{"formula": "TaAsO4", "sg": "P21/c, #14", "xc": "DFT-HSE06", "calculated VBM–CBM gap [eV]": 3.87}